Computed values

Crystal; Symmetry; Case; Functional; Remark; Surface formation energy [J/m2]; expt.
YPd₄Sb₂(001) surface; P4₂/mnm; 8.6-Å-thick slab; PBEsol; -; 1.33; -
Be₃ZnO₄(100) surface; I4̄2m; 6.0-Å-thick slab; MACE-MPA-0 (machine-learned potential); -; 2.65; -
NiPtBi₂(112̄0) surface; P3̄m1; 10.7-Å-thick slab; r²SCAN+rVV10; -; 0.99; -
RbAgH₂Br₄(010) surface; I222; 4.0-Å-thick slab; LDA; doubtful: it includes the strain energy of another functional's geometry; 0.15; -
LaPtInGa₂(100) surface; P4/nmm; 8.8-Å-thick slab; optB88-vdW; doubtful: it includes the strain energy of another functional's geometry; 1.03; -
Fe₃Co₂Pd(101) surface; P4/mmm; 10.4-Å-thick slab; r²SCAN+rVV10; -; 2.71; -
monoclinic wolframite-type CuWO₄(010) surface; P2/c; 11.0-Å-thick slab; HSE06; not the ground state; 0.87; -
Ba₃LaO₄(010) surface; C2/m; 3.8-Å-thick slab; vdW-DF-cx; doubtful: it includes the strain energy of another functional's geometry; 0.90; -
SrCa2Au; Pnma; (010) surface, 14.9 Å film; PET-MAD-S 1.6 (machine-learned potential); -; 0.50; -
SrLaCu₂Sb₂(112̄0) surface; P3̄m1; 8.8-Å-thick slab; N12-SX; doubtful: it includes the strain energy of another functional's geometry; 1.00; -
CaCu₂Al(112̄0) surface; R3̄m; 12.6-Å-thick slab; r²SCAN+D3(BJ); -; 1.54; -
Ta₃Mo₃C₄(110) surface; P4mm; 4.4-Å-thick slab; r2SCAN; -; 1.80; -
TiMo₈(010) surface; C2/m; 6.6-Å-thick slab; r2SCAN; -; 3.07; -
Cs₂HgF₆(110) surface; Fm3̄m; 12.8-Å-thick slab; mBEEF; doubtful: it includes the strain energy of another functional's geometry; 0.16; -
Cd₄HgS₄Te(010) surface; Cm; 8.4-Å-thick slab; PBEsol; -; 0.33; -
ZnTe(010) surface; Pmmn; 19.8-Å-thick slab; r2SCAN; -; 0.16; ZnTe (F-43m): surface energy = 0.56 J/m² ((110) face, fracture energy, fracture experiments)